Relaxed structures from a DFT study of the gas-phase protolysis Hf(N(CH3)2)3Cp + N2H4 → Hf(N(CH3)2)2(NH2NH)Cp + HN(CH3)2

They can include metastable forms and fragments. Learned potentials proposed many of the starting structures.

A free molecule (9 C, 20 H, 1 Hf and 4 N atoms, singlet), relaxed in ωB97X-D3(BJ):
34
pbc="F F F"
Hf 0.263 0.042 0.469
C 0.633 1.093 -2.324
H 1.014 0.061 -2.298
H 1.452 1.751 -2.685
H -0.168 1.128 -3.092
N 0.138 1.499 -1.018
C -0.416 2.831 -1.089
H 0.332 3.567 -1.451
H -1.277 2.888 -1.789
H -0.763 3.179 -0.107
C 0.668 -2.958 -0.402
H 1.538 -2.812 0.26
H 1.045 -3.306 -1.387
H 0.077 -3.794 0.028
N -0.101 -1.743 -0.508
C -1.289 -1.901 -1.313
H -1.998 -2.646 -0.891
H -1.048 -2.23 -2.346
H -1.829 -0.943 -1.402
C -1.962 -0.318 1.606
H -2.634 -1.05 1.159
C -1.904 1.06 1.294
H -2.53 1.579 0.568
C -0.875 1.645 2.082
H -0.574 2.693 2.075
C -0.303 0.627 2.879
H 0.523 0.749 3.579
C -0.962 -0.59 2.575
H -0.732 -1.568 2.999
N 2.138 -0.055 1.3
H 2.877 0.161 1.953
N 2.558 -0.191 -0.053
H 3.062 0.609 -0.42
H 3.049 -1.056 -0.251

The products' complex (11 C, 27 H, 1 Hf and 5 N atoms, singlet), relaxed in ωB97X-D3(BJ):
44
pbc="F F F"
Hf 0.122 -0.063 0.394
C 2.379 2.045 0.236
H 3.451 2.141 -0.036
H 1.783 2.285 -0.656
H 2.178 2.836 0.995
N 2.064 0.719 0.723
C 2.893 0.417 1.865
H 2.709 -0.604 2.234
H 2.72 1.107 2.724
H 3.974 0.499 1.623
C 1.079 0.287 -2.56
H 1.662 -0.57 -2.196
H 0.608 -0.005 -3.525
H 1.804 1.094 -2.796
N 0.097 0.711 -1.581
C -0.626 1.846 -2.109
H -1.108 1.616 -3.085
H -1.42 2.183 -1.428
H 0.038 2.719 -2.294
C -1.796 -2.983 -0.198
H -2.214 -3.696 -0.932
H -2.548 -2.822 0.589
H -0.905 -3.401 0.286
N -1.464 -1.692 -0.808
C -2.637 -1.092 -1.452
H -3.399 -0.874 -0.689
H -3.089 -1.768 -2.201
H -2.343 -0.156 -1.94
C -1.986 0.033 1.818
H -2.647 -0.832 1.819
C -2.057 1.14 0.94
H -2.791 1.286 0.149
C -1.003 2.031 1.27
H -0.77 2.971 0.77
C -0.293 1.479 2.362
H 0.586 1.915 2.836
C -0.89 0.24 2.696
H -0.559 -0.444 3.477
N 1.399 -1.973 -0.123
H 2.38 -1.704 -0.126
H 1.264 -2.863 -0.591
N 0.779 -1.902 1.163
H 1.34 -2.323 1.89
H -0.767 -1.833 -1.533

The reactants' complex (11 C, 27 H, 1 Hf and 5 N atoms, singlet), relaxed in ωB97X-D3(BJ):
44
pbc="F F F"
Hf -0.174 0.027 0.26
C 2.117 -0.896 -1.288
H 2.048 -1.754 -1.987
H 3.191 -0.621 -1.211
H 1.602 -0.054 -1.79
N 1.517 -1.177 0.001
C 2.09 -2.347 0.618
H 3.19 -2.258 0.751
H 1.651 -2.519 1.612
H 1.925 -3.267 0.018
C -2.587 -0.722 -1.481
H -2.742 -0.774 -2.579
H -3.36 -1.374 -1.019
H -2.791 0.314 -1.168
N -1.245 -1.118 -1.105
C -1 -2.493 -1.477
H -1.707 -3.194 -0.981
H 0.018 -2.796 -1.198
H -1.115 -2.651 -2.57
C -0.787 3.094 -0.317
H -0.771 3.089 0.785
H -1.758 3.54 -0.618
H -0.002 3.806 -0.659
N -0.61 1.765 -0.858
C -0.702 1.797 -2.303
H -1.678 2.198 -2.65
H -0.593 0.785 -2.719
H 0.082 2.442 -2.757
C -1.831 0.721 2.031
H -2.55 1.496 1.763
C -0.559 0.924 2.624
H -0.127 1.882 2.913
C 0.059 -0.34 2.786
H 1.054 -0.51 3.198
C -0.835 -1.326 2.302
H -0.653 -2.401 2.263
C -2.002 -0.673 1.837
H -2.868 -1.155 1.386
N 2.797 1.082 1.504
H 2.808 0.086 1.295
H 3.691 1.483 1.24
N 1.747 1.604 0.695
H 2.042 1.818 -0.255
H 1.416 2.468 1.106
